We ran r²SCAN on diffusion of fluorine along the Σ5 (310)[001] symmetrical tilt grain boundary in body-centered cubic tungsten (remark: this method missed its lab check) and found that its energy of the segregated solute minus that at its most stable site in bulk W is -2.91 eV.